First-principles data

Crystal  Case  Theory  Remark  Result
N at the Σ5 (001) twist grain boundary in bcc Mo  interstitial, 2.01 solute atoms per nm²  PBEsol + Landauer transport  the same calculation in r2SCAN missed its lab check on pure metals' clean boundaries; may not be converged  excess specific resistance relative to the clean boundary 0.18 fΩ m²; resistance–area product (RA) 1.26 fΩ m²; mean reflection coefficient for electrons 61.5 %; Landauer conductance per unit cross-sectional area 0.4900 ×10¹⁵ S/m²
C at the Σ5 (310)[001] symmetric tilt grain boundary in fcc Cu  interstitial, 4.95 solute atoms per nm²  r2SCAN + Landauer transport  this method missed its lab check on pure metals' clean boundaries  excess specific resistance relative to the clean boundary 0.558 fΩ m²; resistance–area product (RA) 0.711 fΩ m²; mean reflection coefficient for electrons 44.9 %; Landauer conductance per unit cross-sectional area 0.6306 ×10¹⁵ S/m²
O guest atom in an interstitial hole of the asymmetric 86° (8 $\bar{9}$ 1 5)/(4 $\bar{3}$ $\bar{1}$ $\bar{1}$5) grain boundary of A3 (hcp) Ru  site ranked 3 of 143 from the most stable by a learned potential, 0.97 solute atoms per nm²  PBEsol + Landauer transport  the same calculation in r2SCAN missed its lab check on pure metals' clean boundaries  excess specific resistance relative to the clean boundary 0.017 fΩ m²; resistance–area product (RA) 0.832 fΩ m²; mean electron reflectivity seen from the (8 $\bar{9}$ 1 5) grain 54.7 %; mean electron reflectivity seen from the (4 $\bar{3}$ $\bar{1}$ $\bar{1}$5) grain 60.5 %; Landauer conductance per unit cross-sectional area 0.6920 ×10¹⁵ S/m²
substitutional Mn on Al sites at the Σ3 (111)[1$\bar{1}$0] STGB in CsCl-structured NiAl  7.04 solute atoms per nm²  r2SCAN + Landauer transport  this method missed its lab check on pure metals' clean boundaries; what a magnetic solute adds depends strongly on the functional; may not be converged  excess specific resistance relative to the clean boundary 0.638 fΩ m²; resistance–area product (RA) 1.34 fΩ m²; mean reflection coefficient for electrons 59.1 %; Landauer conductance per unit cross-sectional area 0.4419 ×10¹⁵ S/m²